First-principles data

Calculations on rhombohedral BiFeO3 [R3c] (-2.25% biaxial strain in the (0001) plane, other dimensions held) with GGA-PBE yield a directionally averaged hole effective mass (harmonic mean) of 2.540 m_0, a highest spin moment of any atom of 3.655 Bohr magnetons, an elastic strain energy of 14.30 meV atom⁻¹ and a mean biaxial stress (tension positive) of -7.996 GPa. Measurements on unstrained BiFeO3 (R3c) find an ordered moment of 3.8 μB (for Fe, approximate). Calculations on the gallium tantalum carbide GaTaC<sub>2</sub> [P6<sub>3</sub>mc] with GGA-PBE yield a directionally averaged hole effective mass (harmonic mean) of 1.001 m_0. With GGA-PBEsol, we obtain for ordered Mg<sub>0.5</sub>Zn<sub>0.5</sub>O [Cm] ((010)-plane biaxial strain: -1%) (remark: doubtful) a directionally averaged hole effective mass (harmonic mean) of 0.907 m_0. Calculations on B<sub>4</sub>N<sub>3</sub>P [Cm] (strained +1.2% in shear between [010] and [100]) with GGA-PBEsol yield a directionally averaged hole effective mass (harmonic mean) of 0.339 m_0, an elastic strain energy of 0.751 meV atom⁻¹ and a shear stress component of 2.756 GPa. Calculations on ordered Na<sub>1.5</sub>Li<sub>1.5</sub>Sb [P3m1] with r²SCAN yield a directionally averaged hole effective mass (harmonic mean) of 0.440 m_0. Calculations on InGaScAlO6 [Cm] with mBJ (remark: doubtful) yield a directionally averaged hole effective mass (harmonic mean) of 2.708 m_0. Calculations on BaCaHfZrO<sub>6</sub> [F-43m] (lattice fixed to that of SrCaHfZrO<sub>6</sub>) with r²SCAN (remark: doubtful) yield a directionally averaged hole effective mass (harmonic mean) of 1.254 m_0. With vdW-DF-cx, we obtain for ordered Ga<sub>0.5</sub>Al<sub>0.5</sub>Sb [Cm] (strained +6.75% in shear between [100] and [010]) (remark: doubtful: the gap is so narrow that the bands may be inverted) a directionally averaged hole effective mass (harmonic mean) of 0.062 m_0. With GGA-PBEsol, we obtain for the silver magnesium gallium selenide AgMg<sub>2</sub>GaSe<sub>4</sub> [Pmn2<sub>1</sub>] ((010)-plane biaxial strain: +3.6%) a directionally averaged hole effective mass (harmonic mean) of 0.389 m_0, an elastic strain energy of 14.55 meV atom⁻¹ and a mean biaxial stress (tension positive) of 2.598 GPa. Calculations on SiO2 [P6222] with LDA (remark: doubtful) yield a directionally averaged hole effective mass (harmonic mean) of 2.933 m_0. With optB86b-vdW, we obtain for Ge<sub>2</sub>SiN<sub>4</sub> [Cc] ((010)-plane biaxial strain: -1.5%) (remark: doubtful) a directionally averaged hole effective mass (harmonic mean) of 1.259 m_0. With rev-vdW-DF2, we obtain for ordered AlTe<sub>0.5</sub>Se<sub>0.5</sub> [P3m1] a directionally averaged hole effective mass (harmonic mean) of 0.331 m_0, a Hill shear modulus of 16.32 GPa, a Young's modulus E in the Hill approximation of 40.71 GPa, an elastic constant C<sub>11</sub> of 78.02 GPa and an elastic constant C<sub>12</sub> of 21.27 GPa. Calculations on monoclinic ZrO2 [P21/c] (+0.75% biaxial strain in the (001) plane) with LDA (remark: doubtful) yield a directionally averaged hole effective mass (harmonic mean) of 2.427 m_0. Calculations on SnBr<sub>4</sub> (tetrabromostannane) [P2<sub>1</sub>/c] (4 GPa) with GLLB-SC yield a directionally averaged hole effective mass (harmonic mean) of 0.824 m_0. With GGA-PBE, we obtain for an ultrathin sheet of ordered InSe<sub>0.75</sub>S<sub>0.25</sub> (biaxially strained in plane by +1%) (remark: doubtful) a directionally averaged hole effective mass (harmonic mean) of 3.441 m_0. Calculations on CsRbGe2Cl6 [Pm] (+1.6% uniaxial strain along [100]) with GGA-PBE (remark: doubtful) yield a directionally averaged hole effective mass (harmonic mean) of 2.492 m_0. Calculations on ordered Si<sub>0.5</sub>Sn<sub>0.5</sub> [F-43m] with rSCAN yield a directionally averaged hole effective mass (harmonic mean) of 0.106 m_0. With rev-vdW-DF2, we obtain for the cadmium lead oxide CdPbO<sub>2</sub> [P4mm] (remark: doubtful) a directionally averaged hole effective mass (harmonic mean) of 0.670 m_0. Calculations on TiSi<sub>2</sub>GeO<sub>8</sub> [P-1] (16 GPa) with GLLB-SC yield a directionally averaged hole effective mass (harmonic mean) of 1.705 m_0. Calculations on HfZr3O8 [C2/c] with GGA-PBE (remark: doubtful) yield a directionally averaged hole effective mass (harmonic mean) of 1.191 m_0. Calculations on the calcium manganese oxide Ca<sub>3</sub>Mn<sub>2</sub>O<sub>7</sub> [Cmcm] (-3.6% [001] uniaxial strain, lateral dimensions fixed) with GGA-PBE yield a directionally averaged hole effective mass (harmonic mean) of 2.224 m_0, a highest spin moment of any atom of 2.360 Bohr magnetons, an elastic strain energy of 12.88 meV atom⁻¹ and an applied uniaxial stress (σ > 0 for tension) of -10.40 GPa. With GGA-PBEsol, we obtain for the titanium tin oxide TiSnO<sub>4</sub> [Pnc2] (-2.4% [010] uniaxial strain, lateral dimensions fixed) a directionally averaged hole effective mass (harmonic mean) of 1.554 m_0, an elastic strain energy of 5.553 meV atom⁻¹ and an applied uniaxial stress (σ > 0 for tension) of -6.627 GPa. With GGA-PBEsol, we obtain for an ultrathin sheet of zinc tin chloride ZnSnCl<sub>6</sub> (lattice fixed to that of ZnGeCl<sub>6</sub>) (remark: doubtful) a directionally averaged hole effective mass (harmonic mean) of 1.920 m_0. Calculations on YSc2GaN4 [C2/m] (-2.4% uniaxial strain along [001]) with r²SCAN yield a directionally averaged hole effective mass (harmonic mean) of 0.326 m_0.